Calculated properties

[DFT-r2SCAN] Mn3FeCo4 [P4/mmm, tetragonal]: density = 8.25 g/cm3, energy relative to competing phases = 48 meV per atom, crystal binding energy relative to isolated atoms = 4.31 eV atom⁻¹, N(EF) = 0.64 per eV per atom